Computed values

## 2,4-pentanedione (enol tautomer) on bare Rh(111), molecular adsorption, coverage 1.01 nm⁻²
r2SCAN+rVV10 results
shortest adsorbate–surface O–Rh distance: 2.05 Å
shortest adsorbate–surface C–Rh distance: 2.12 Å
maximum change in C–O bond length upon adsorption: 0.110 Å
largest Δr(C–C) upon adsorption: 0.059 Å
maximum change in O–H bond length upon adsorption: -0.029 Å